HSE06 gives a vacant O site near the interface of (001)-oriented monoclinic ZrO₂ on amorphous SiO₂ (1.8 Å into monoclinic ZrO₂ from interface 2, site bonded to 3 Zr) (remark: one site in one model; not converged with the cell's size; this method missed its lab check; includes rebonding) an unrelaxed (vertical) level for charge +2→+1, measured up from the VBM of monoclinic ZrO₂ of 5.26 eV, an energy gained by relaxing the defect in charge state +1 from the geometry of charge state +2 of 1.14 eV, an unrelaxed (vertical) level for charge +1→+2, measured up from the VBM of monoclinic ZrO₂ of 2.45 eV, an energy gained by relaxing the defect in charge state +2 from the geometry of charge state +1 of 1.67 eV and a 1D configuration coordinate offset ΔQ, charge states +2/+1 of 13.6 amu^½ Å.